Formula	Space group	Method	Remark	Result
WTe2	R3m, No. 160	r2SCAN + spin-orbit coupling	The undoped crystal's own electrons and holes change the coefficient by 10 μV/K or more up to 10¹⁹ per cm³ at 900 K, and the second set's often at heavier doping and lower temperature too. Those values hang on the gap, and on giving electrons and holes the same relaxation time. r2SCAN usually makes a gap too narrow. HSE06 gives these bands a gap of 0.96 eV	undoped Seebeck coefficient (600 K) -100 μV/K; undoped Seebeck coefficient (900 K) -109 μV/K
YZnPO	R-3m	r2SCAN + spin-orbit coupling	-	undoped Seebeck coefficient (900 K) 157 μV/K